Calculated properties

amorphous SiO2 with 4.1 OH per nm², band of the symmetric Si-O stretch of O bonded to two Si (mixed with the rock of CH3 bonded to Si; motion of the slab's own bonds; 2 modes per cell) at the reacting site after the step O-H* + O-SiMe2(NMe2)* → (O)2SiMe2* + HNMe2 (earlier: SiMe2(NMe2)2 binds at O-H and loses NMe2 as HNMe2), 1.5 nm² cell by rev-vdW-DF2 (remark: not checked against measurements; one small patch, and a learned potential made the glass; the product may have lower forms; less sure, as it couples to atoms that were held) -> IR intensity per cell from the dynamic dipole normal to the surface 8.1 km/mol